First-principles data

PtS₃SeZr [P3m1, #156], Sb substitutional on S (Sb_S) (site 3 of 3), site fraction 1/12 by MACE-MPA-0+D3(BJ) (machine-learned potential) => substitution energy 2.15 eV
Hf₃NTi [Amm2, #38] by r2SCAN+rVV10+SOC => theoretical band gap 0.00 eV
NaSrBi [P-62m] by GGA-PBEsol (remark: doubtful: the gap is so narrow that the bands may be inverted) => hole mass (harmonic mean over directions) 0.085 m_e
As₄CdSn₂Zn [I-4, #82] by rev-vdW-DF2 => volume 28.0 Å³ per atom
Cd₆Mg₄SSe₃Te₆ [C2, #5] by r²SCAN => hole mass (harmonic mean over directions) 0.389 m_e, energy of mixing from Mg2Cd3Se2Te3 and Mg2Cd3S2Te3 in the I-4m2 structure 0.451 meV/atom
GaHf₅Mn₄ [P4/mmm, #123], (110) surface, slab thickness = 4.5 Å by GGA-PBEsol => net magnetic moment 0.69 μB per atom
Ba₇Ca [Fm-3m, #225] by r²SCAN => lattice constant a 12.66 Å
Br₃NbTe [P2/c, #13], neutral vacancy on the Br sublattice (V_Br) (site 1 of 3), 40-atom host supercell by DD-r2SCANH => theoretical widest gap near the Fermi level 1.529 eV, theoretical gap between filled and empty levels 1.529 eV, net spin moment of the cell 1 μB, largest spin moment on one atom 0.880 μB
AsBaPt₂Sb [P2₁/m, #11], (010) surface, slab thickness = 6.9 Å by HSE (remark: doubtful: it includes the strain energy of another functional's geometry) => surface energy 0.74 J/m²
In₃RhSc₃Sn₂ [P-62m, #189], (10-10) surface, slab thickness = 12.7 Å by GGA-PBEsol => surface energy 0.91 J/m²
Al₃MoSc₂ [R-3m, #166], neutral Mo on the Sc site (Mo_Sc), 24-atom host supercell by HSE => density of states within about 0.4 eV of the Fermi level 0.523 states/eV per atom
N₂O₂Pt [R-3m, #166] by N12 => theoretical widest gap near the Fermi level 1.658 eV, theoretical gap between filled and empty levels 1.658 eV